Calculations on a neutral Se vacancy defect (Vac_Se) (site 1 of 5) in NbW3Se5Te3 [P3m1] (36-atom cell, from the pure elements) with PET-OMAD-S (machine-learned potential) (remark: doubtful: it includes the strain energy of another functional's geometry) yield a defect formation enthalpy ΔHf of 3.54 eV.
With DFT-PBEsol, we obtain for Mn2Ga2Ge [P-3m1] a near-Fermi-level density of states (DOS, window half-width ≈ 0.2 eV) of 0.617 states/eV per atom, a spin polarisation near the Fermi level of 32.82 % and a largest local magnetic moment (spin contribution) of 1.920 μ_B.
With DFT-r2SCAN, we obtain for a Re-on-Ca substitution (Re_Ca) in titanite-type CaGe2O5 [C2/c] (16.7% Re) a theoretical widest gap in the density of states around EF of 1.805 eV and a theoretical HOMO-LUMO energy gap ΔEHL of 0.000 eV.
Calculations on CrAsTe [P2_13] with PET-OMat-S (machine-learned potential) yield a Hill shear modulus of 42.54 GPa, a VRH Young's modulus of 106.2 GPa, a C11 of 140.1 GPa, a C12 of 35.51 GPa, a C44 of 37.03 GPa and a Voigt-Reuss-Hill Poisson ratio ν_VRH of 0.248.
Calculations on the (110) surface of YScIn2N4 [P4mm] (7.0 Å film) with DFT-HSE06 yield a theoretical energy band gap of 1.55 eV.
With PET-OMat-S (machine-learned potential), we obtain for a Br-on-Te substitution (Br_Te) (site 3 of 3) in ordered PtSe1.4Te0.6 [P1] (1 in 6) (remark: doubtful: it includes the strain energy of another functional's geometry) a substitutional energy of 0.55 eV.
With v2-sregTM, we obtain for Ir3RhP8 [P1] an average electron effective mass of 1.06 m_e.
With OFR2, we obtain for the (0 1 0) ordered Mg0.5Cd0.5O surface [Pmmn] (9.0 Å film) an E_vac − E_VBM of 4.91 eV.
Calculations on a two-dimensional structure of ordered PtS1.5Se0.5 with DFT-r2SCAN yield an electron affinity of 4.57 eV.
With HSEsol, we obtain for the (0 0 1) SrIrSi surface [P2_13] (9.7 Å film) a workfunction of 2.20 eV.
With DFT-r2SCAN, we obtain for ordered MnAl1.5Ga1.5 [C222] (remark: doubtful: two programs disagree under PBEsol) a mixing enthalpy with respect to I4/mmm MnAl3 and I4/mmm MnGa3 of -3.201 meV per atom, a Voigt-Reuss-Hill Poisson ratio ν_VRH of 0.231 and a polycrystalline longitudinal elastic wave velocity vl of 4.878 km/s.
With WC, we obtain for the (11-20) Hf2C surface [R-3m] (4.9 Å film) a workfunction of 2.93 eV.